Computed values

| Crystal | Space group | Case | Theory | Remark | Result |
|---|---|---|---|---|---|
| Hf(NEtMe)4 adsorbed on hydroxylated α-Al2O3(0001), with 15.3 bridging OH per nm² | - | coverage 0.73 × 10¹⁴ cm⁻², molecular state | r²SCAN+rVV10 | not checked against measurements | energy of adsorption, negative when adsorption is favorable -1.09 eV |
| HfO2 in the tetragonal P42/nmc phase with 6.25% lutetium and 6.25% niobium substitution on the cation sublattice | - | 0 GPa, Hf28Lu2Nb2O64 quasirandom supercell, single configuration | r²SCAN+rVV10 | the tetragonal cell is distorted, and is tetragonal only on average | mean atomic charge of Lu from Bader analysis 2.24 e; mean atomic charge of Hf from Bader analysis 2.74 e; mean atomic charge of Nb from Bader analysis 2.84 e; mean atomic charge of O from Bader analysis -1.36 e |
| the gas-phase ligand exchange SiCl(CH3)3 + AlH3 → SiHCl(CH3)2 + AlH2(CH3) | - | - | ωB97X-D3(BJ) | - | entropy of activation at 298 K and 1 bar (singlet pathway, from separated reactants) -152.1 J/(mol K); vibrational zero-point component of Δ‡H on the singlet PES referenced to the separated reactants 13.5 kJ mol⁻¹ |
| Pd2Si | P-62m, No. 189 | F trapped at a vacancy of Pd, most favorable of the nonequivalent Pd sites, F in 1-fold Si coordination, counting the cost of creating the vacancy, chemical potentials of F from gaseous F2 and of Pd from its elemental phase | r²SCAN+rVV10 on rescaled r²SCAN geometries | not checked against measurements | solution energy without ZPE correction -0.54 eV; solution energy with zero-point vibrational energy (ZPVE) evaluated at the r2SCAN level -0.52 eV |
| the aqueous equilibrium [Fe(C2H3N3)(H2O)5]³⁺ + C2H3N3 ⇌ [Fe(C2H3N3)2(H2O)4]³⁺ + H2O | - | ligand, in any protonation state: 1,2,4-triazole | PBE0-D3(BJ)/SMD//B3LYP-D4 with no outer waters | the same calculation in ωB97M-V/SMD missed its lab check; the method's mean absolute error on like measurements is 8.8 log units | log10 of the association constant at 25 °C 1.9 |
| Cu(111) with 4.6 Br/nm² on the terrace | - | etch step *CuBr + *Br → CuBr2(g) (the Cu is an adatom, and takes Br from the terrace), simulation cell with a 0.88 nm² cross-section parallel to the surface | r²SCAN+rVV10 | the saddle may be that of another motion | copper-bromine distance in the transition-state geometry, for the bond that forms 3.38 Å; Cu-Br distance at the transition state, a bond that the reaction breaks, shorter of two 2.43 Å; Cu-Br distance at the transition state, a bond that the reaction breaks, longer of two 2.46 Å; lower bound on the magnitude of the transition-state imaginary frequency 29 1/cm |
| Si-terminated hexagonal MoSi2(10-11) with adsorbed SiCl2 | - | - | rev-vdW-DF2 | some starts fell apart, so it may be short-lived | shortest Si-Si bond length at the adsorbate/surface interface 2.43 Å; shortest Si-Mo distance (adsorbate Si, surface Mo) 2.49 Å; max. Cl-Si bond length (adsorbate) 2.10 Å |
| V_O in a TiN(001)/m-HfO2(010)/TiN(001) stack | - | monoclinic HfO2 region, 6.5 Å away from the last atomic plane of the electrode at interface 1, bonded to 3×Hf, 9.4×10¹³ cm⁻² | HSE06 | one site in one model; not checked against measurements | ΔEf at the gate-electrode Fermi level, O2 molecules as reference 6.30 eV; ΔE_scav for this O taking an inner N site of the electrode, with the N displaced towards or into the interface, negative if favorable 6.67 eV; scavenging energy for moving this site's O into an existing N vacancy in the electrode (negative = favourable) 2.29 eV; O transfer energy from this site to the nearer interface (negative = favourable) 0.44 eV |
| Ni2Si(100) surface | Pnma, No. 62 | outer planes as cut: Ni/Ni/Si/Si at depths of 0.0/0.6/0.9/1.2 Å, axes: 5.0 × 3.7 × 7.0 Å | r²SCAN+rVV10//rev-vdW-DF2 | not checked against measurements | surface energy σ 2.28 J m-2 |
| clean Mo(110) | - | reaction TaCl5 → TaCl4* + Cl* at a full inhibitor layer of (dimethylamino)trimethylsilane (bound by SiMe3(NMe2) → SiC5H14N* + ½ H2; 2.0 per nm²), less one molecule per cell,, supercell area 1.54 nm², p_gas = 10 Pa | transition-state theory on rev-vdW-DF2//r²SCAN+rVV10 | not checked against measurements; with estimated vibrations | log10 of the first-order rate constant for reaction of the adsorbed species, in s⁻¹, at 400 °C 12.7 |
| OH⁺ + SiF2(OH) + 2e⁻ fragmentation channel of gas-phase SiF2(OH)2 under electron impact | - | - | B2GP-PLYP-D3(BJ)//ωB97X-D3(BJ) | not checked against measurements | 0 K thermochemical threshold energy 18.79 eV |
| polar orthorhombic HfO2 (space group 29) with cation-site Lu at 12.5% and compensating O vacancies on 3.12% of the O sublattice | - | zero stress, single Hf28Lu4O62 SQS, homogeneous polarization switching via the tetragonal phase | r²SCAN+rVV10 | the tetragonal structure is distorted | mean anion shift relative to the cation sublattice 0.469 Å; average effective charge carried by an anion during switching -1.97 e |
| LaPd | Cmcm, No. 63 | structure optimized with r2SCAN, axes chosen so that b > c > a | r²SCAN with spin–orbit coupling | - | ballistic conductance per unit area across the (111) plane 0.653 ×10¹⁵ S/m² |
| H3O⁺-assisted Si–O scission of Si(NHSiH3)2(OH)-OSiH3 (SiON cluster model) by HF in water | - | with 3 extra water molecules treated explicitly, 1 mol L⁻¹ preassembled etchant, via an associative pathway | ωB97M-V/SMD//B3LYP-D4 | this method missed its lab check | Gibbs energy of the third reaction intermediate (adduct) minus the summed Gibbs energies of the individual reactants at 25 °C -39.5 kJ mol⁻¹; ΔG(INT4) vs. separated reactants (adduct, 25 °C) -10.9 kJ mol⁻¹; Gibbs free energy of the fifth transition state (Si–O bond cleavage) relative to the separated reactants at 25 °C 1.2 kJ mol⁻¹; ΔGPC relative to isolated reactants (T = 25 °C) -22.7 kJ mol⁻¹ |
| Ce-doped m-Hf0.5Zr0.5O2 (P21/c), 3.12 cat% Ce | - | 0 GPa, Zr16Hf15CeO64 quasirandom supercell, single configuration | HSE06 | - | direction-averaged clamped-strain static permittivity 18.5; smallest eigenvalue of the static εr tensor at zero strain change 15.7; intermediate principal static dielectric constant (strain-clamped) 19.1; largest principal static dielectric constant at fixed strain 20.8 |
| an isolated pair of neutral He and Br atoms | - | lowest electronic state found, positive if the Br end is positive | scalar-relativistic r²SCAN | - | dipole moment at R = 1.3 Å -1.79 D; dipole moment at R = 1.4 Å -1.51 D; dipole moment at R = 1.5 Å -1.28 D; dipole moment at R = 1.6 Å -1.09 D; dipole moment at R = 1.8 Å -0.77 D; dipole moment at R = 2 Å -0.52 D |